At the HSE06 ΔSCF on r²SCAN geometries level, a Ga atom (with a share of the trapped electrons; neighbours O at 1.89, 1.91 and 2.00 Å; nearest metal Ga at 2.46 Å; 2.48 Å from the defect) at interstitial H (charge -1; as a hydroxyl; nearest metals Ga at 2.5 Å, Ga at 2.6 Å, Ga at 3.1 Å, Ga at 3.1 Å and Ga at 3.2 Å) in Ga<sub>2</sub>O<sub>3</sub> with an amorphous structure (remark: not checked against measurements; a learned potential made the glass; metals trap two of the electrons; includes a lasting rearrangement of the glass; without the cell's charged background, about 0.2 eV higher per unit of positive charge) shows a ΔE<sub>B</sub>(Ga 2p) with respect to the pristine-film Ga average of -0.86 eV. At the rev-vdW-DF2 level, an Al/Cu-terminated η2-CuAl(001) slab (axes b < c < a) with adsorbed CO (1.23 nm² cell) shows an electron work function at a surface coverage of 8.1 nm⁻² of 4.73 eV, an average QTAIM (Bader) charge per adsorbate at 8.1 nm⁻² of -0.36 e, an electron work function at a surface coverage of 9.7 nm⁻² of 4.94 eV, an average QTAIM (Bader) charge per adsorbate at 9.7 nm⁻² of -0.41 e, an electron work function at a surface coverage of 12.2 nm⁻² of 5.28 eV and an average QTAIM (Bader) charge per adsorbate at 12.2 nm⁻² of -0.39 e. According to r²SCAN+rVV10, the reaction Si-O + NH3 → Si-NH2 + H-O of one molecule with one Si-O bond in amorphous-phase ZrSiO<sub>4</sub> (at one 1.64 Å bond picked as typical, with the attacked Si bonded to 4 O, and the leaving O to 2 Si at an angle of 120° to the bond, at the transition state) (remark: a learned potential made the glass; other bonds change too; the highest of 2 saddles) has an attacked-Si Bader charge of 3.22 e, an AIM charge on the departing oxygen atom of -1.53 e, a Bader charge on the N atom of the molecule of -1.55 e and a net Bader charge on the transferring H of 0.66 e. According to r2SCAN meta-GGA, an O atom (bonded to 3 Ga; 2.45 Å from the defect) at an O vacancy (charge +2; the missing O was bonded to 1 In and 3 Ga; nearest metals In at 2.0 Å, Ga at 2.3 Å, Ga at 2.3 Å, Ga at 2.6 Å and Ga at 3.4 Å) in amorphous phase of In-Ga-Zn-O with 1:2:1 cation stoichiometry (remark: not checked against measurements; a learned potential made the glass; includes a lasting rearrangement of the glass; without the cell's charged background, about 0.2 eV higher per unit of positive charge; with the core hole its sign may differ) has an O 1s binding energy shift in the initial-state approximation, relative to the O mean in the pristine film of 0.23 eV and an initial-state contribution to the O 1s binding energy shift, referenced to the same atom with no defect present of 0.33 eV. At the HSE06 hybrid DFT level, a vacancy on the Si site near the interface of the HfO<sub>2</sub>/SiO<sub>2</sub> layers on Si(110) (0.6 Å into the Si from interface 4, the lower (110) face of Si against SiO2, at a site bonded to 1 O + 3 Si) (remark: one site in one model; the defect moves or rebonds away from this site; includes a wider rearrangement of the stack; not converged with the cell's size; this method missed its lab check) shows a spacing of the (q/q−1) and (q+1/q) charge transition levels, U_eff = ε(q/q−1) − ε(q+1/q), at q = +1 of -0.70 eV, a spacing of the (q/q−1) and (q+1/q) charge transition levels, U_eff = ε(q/q−1) − ε(q+1/q), at q = 0 of 2.24 eV and a spacing of the (q/q−1) and (q+1/q) charge transition levels, U_eff = ε(q/q−1) − ε(q+1/q), at q = -1 of -0.72 eV. At the ωB97X-D3(BJ) level, the transition state for the protolysis reaction RuCl4 + CH3CH(CH3)OH → Ru(CH3CH(CH3)O)Cl3 + HCl in the gas phase (on the singlet potential energy surface) shows an imag. freq. (abs. value) of 987 cm⁻¹ and a net Hirshfeld charge on the first reactant moiety of -0.17 e. According to binary-encounter-Bethe (BEB) theory on G0W0 levels//ωB97X-D3(BJ), gaseous Te(OH)(OMe) (name: hydroxo(methoxo)tellurium) (remark: not checked against measurements) has a Maxwellian-averaged ionization rate coefficient at an electron temperature of 2 eV of 5.9e-16 m³/s, a Maxwellian-averaged ionization rate coefficient at an electron temperature of 3 eV of 3.7e-15 m³/s, a Maxwellian-averaged ionization rate coefficient at an electron temperature of 5 eV of 2e-14 m³/s and a Maxwellian-averaged ionization rate coefficient at an electron temperature of 10 eV of 9e-14 m³/s. At the RPBE//rev-vdW-DF2 level, the reaction Al(N(CH3)2)(MeCp)* → Al(MeCp)* + N(CH3)2* on Al-terminated D023-ZrAl3(110) (remark: this method puts whole depositions too far uphill) shows a Δ<sub>r</sub>E for separately adsorbed species of -0.36 eV.